PBE run on TmFe12B6 (space group R-3m, #166) finished: lattice constant a = 9.525 angstrom, c lattice constant = 7.393 angstrom
PET-MAD-S 1.6 (machine-learned potential) run on β-Ge3N4, -1.5% biaxial strain in the (0001) plane finished: strain energy E_s = 7.068 meV atom⁻¹, average in-plane stress (σ_xx + σ_yy)/2 (tensile > 0) = -6.360 GPa
LDA (VWN) run on Cu3Au-type AuAg3 (remark: doubtful) finished: electronic DOS in a window of about ±0.2 eV centered on the Fermi energy = 0.278 states/eV per atom
r2SCAN+rVV10 run on Sn2Ge7C3 (space group P3m1) (remark: doubtful: it includes the strain energy of another functional's geometry) finished: formation energy = 0.7 eV per atom
PET-OMat-S (machine-learned potential) run on HfVCSi (space group R3m, #160) finished: formation energy = -0.5 eV per atom
PBEsol run on C7Sn (space group Cm) finished: volume = 10 Å³ per atom
PBEsol run on CdSnSb2 (space group P3m1, #156), +3% uniaxial strain along [0001] finished: lattice constant a = 4.563 angstrom, c lattice constant = 7.693 angstrom, ρ = 5.683 g/cm^3, average distance from each atom to its closest neighbor = 2.795 angstrom, smallest first-neighbour distance of cadmium = 2.731 angstrom, longest center-to-vertex distance in the Cd coordination polyhedron = 2.929 angstrom
PBE run on HfNbCN (space group P4/mmm, #123) finished: lattice constant a = 3.184 angstrom, c lattice constant = 4.552 angstrom, ρ = 10.70 g/cm^3, average distance from each atom to its closest neighbor = 2.251 angstrom